Calculated properties

[revPBE] orthorhombic In2GaAs3 (Imm2, #44): computed electronic band gap = 0.0 eV
[DFT-PBEsol] trigonal GaAlN2 (P3m1, #156), P3m1 ordering, 17% unlike pairs: total energy minus that of the P3m1 configuration in which 33% of pairs are unlike = -1.221 meV per atom
[PBE+D3(BJ)] monoclinic HfTaSe4 (P2/m, #10), -1.2% biaxial strain parallel to (100): a-axis length = 6.122 Å, cell parameter along the b axis = 3.520 Å, length of lattice vector c = 6.121 Å, density = 8.502 g/cc, average nearest-neighbour interatomic distance = 2.606 Å, shortest Se–neighbor distance in the first coordination shell = 2.597 Å
[TPSS] monoclinic Ir7Ni (C2/m, #12): volume = 14 A^3/atom
[DFT-PBEsol] tetragonal BaTiO3 (P4mm), +0.5% biaxial strain in the (001) plane: E_strain = 0.543 meV per atom, mean in-plane stress (negative in compression) = 1.452 GPa
[SevenNet-0 (machine-learned potential)] orthorhombic LaNiCdSi (Cmmm, #65): lowest optical phonon frequency at Γ (imaginary shown as negative) = 62.20 1/cm
[PBE+D3(BJ)] SnPtS4 (P3m1), +1.6% biaxial strain in the (0001) plane (remark: without LO-TO splitting): highest phonon wavenumber at q = 0 (without LO–TO splitting) = 340 1/cm
[DFT-PBEsol] monoclinic Sn5Si6 (C2/c, #15), at a pressure of 8 GPa: a-axis length = 8.790 Å, cell parameter along the b axis = 8.441 Å, length of lattice vector c = 11.59 Å, density = 5.953 g/cc, average nearest-neighbour interatomic distance = 2.527 Å, shortest Sn–neighbor distance in the first coordination shell = 2.666 Å